{"formula": "HgTl₅Te₂", "sg": "I4/mcm, #140", "xc": "r2SCAN meta-GGA", "volume [Å3/atom]": 33}
{"formula": "TiOF", "sg": "Pmmn, #59", "xc": "r2SCAN meta-GGA", "photon-energy span of the optically clear window above the lowest-lying plasmon mode [eV]": 0.21, "hyperbolic bandwidth [eV]": 1.41, "chroma C*": 55, "lightness L*": 81, "CIELAB a*": -25, "b*": 49}
{"formula": "Sc₂TaC₂", "sg": "P3̄m1, #164", "xc": "DFT (PBEsol)", "line resistivity at 8 nm linewidth and 300 K (square cross-section, spin-orbit effects included) [uOhm cm]": 23.4}
{"formula": "Pb₂(SO₄)F₂", "sg": "C2/c, #15", "xc": "r²SCAN+rVV10", "volumetric mass density [g/cc]": 7.10, "energy relative to the most stable decomposition products [meV atom⁻¹]": -1, "cohesion energy [eV/atom]": 4.42, "measured": "density 6.96 g/cm³ (grandreefite, single crystal, calculated from X-ray cell)"}
{"formula": "stillwellite-type LaSiBO₅", "sg": "P3₁, #144", "xc": "r2SCAN meta-GGA", "volumetric mass density [g/cc]": 4.64, "energy relative to the most stable decomposition products [meV atom⁻¹]": -26, "cohesion energy [eV/atom]": 6.87}
{"formula": "SrLa₂Cu₆", "sg": "P6/mmm, #191", "xc": "r2SCAN meta-GGA", "shear elastic modulus [GPa]": 16, "Young's modulus of elasticity [GPa]": 45}
{"formula": "HgTl₂O", "sg": "R3m, #160", "xc": "Boltzmann equation in r²SCAN+rVV10", "mean fractional phonon linewidth at T = 300 K from r²SCAN Boltzmann transport calculations [%]": 26.83}
{"formula": "LaTeI", "sg": "Pnma", "case": "wavelength: 193, thickness: 2000, diameter: 50, bias: 3, gap: HSE06, bands: hse06", "xc": "AMSET (on HSE06's bands)", "μe in the photodiode [cm²/(V s)]": 27.6, "photodiode hole mobility μh [cm²/(V s)]": 7.0}